First-principles data

hybrid DFT (HSE06) predicts that a Mn-on-Ga substitution (Mn_{Ga}) in beta-gallium(III) oxide [C2/m, no. 12] (oct. Ga site, charge state 0, 2S = 4) has a smallest eigenvalue of the on-site force-constant matrix of Mn of 14.0 eV/Å², an on-site IFC of Mn (intermediate axis) of 23.3 eV/Å² and a largest eigenvalue of the on-site force-constant matrix of Mn of 23.9 eV/Å².